Sr2MgRhO5 in Cmc21 | r²SCAN | hole effective density of states (Nv) at 300 K: 4.2e+20 cm⁻³ | splitting between the top valence band and the next same-spin band: 0.00 eV | energy spacing ΔE between the α- and β-spin valence-band tops: 0.11 eV
Sr2Ti2O5 in Cmmm | r²SCAN | average titanium spin moment with its induced spin polarisation included: 0.77 μB
Ca3Cu6Si2 in Im-3m | r²SCAN | bulk modulus K: 81 GPa
Sr2(Cl2)(SeO4)2 in C2/m | HSE06 | theoretical band-gap energy: 4.1 eV
BaLaZn10 in Pmmm | r²SCAN | formation energy per atom: -0.3 eV/atom
Y2Pt3ZnSn4 in P-4m2 | r²SCAN | imaginary part of the interband dielectric function at 3 eV: 14 | imaginary part of the interband dielectric function at 5 eV: 7.3
Sc3Ge2 in R-3 | r²SCAN | imaginary part of the interband dielectric function at 3 eV: 10 | imaginary part of the interband dielectric function at 5 eV: 8.5
AuSnNb2S4 in P-3m1 | r²SCAN | Nb 4d orbital occupancy per atom: 4.2 | occupied Nb 4d band centre relative to EF: -3.14 eV | S 3p orbital occupancy per atom: 4.4 | occupied S 3p band centre relative to EF: -4.18 eV